Computed values

Crystal & Space group & Functional & Remark & Result \\
\hline
ordered InSe$_{0.75}$S$_{0.25}$ & No. 8 & PBE+D3(BJ) & - & harmonic mean of the directional hole effective masses 0.132 mₑ \\
TiMoGeSi$_3$ & No. 38 & PET-OMat-S (machine-learned potential) & - & lowest zone-center optical phonon frequency (negative if imaginary) 154.9 1/cm \\
Hf$_2$ZrCN$_2$ & No. 44 & WC & doubtful: it includes the strain energy of another functional's geometry & formation energy -1.68 eV/atom \\
PtWS$_4$ & No. 10 & vdW-DF-cx & - & formation energy -0.52 eV/atom \\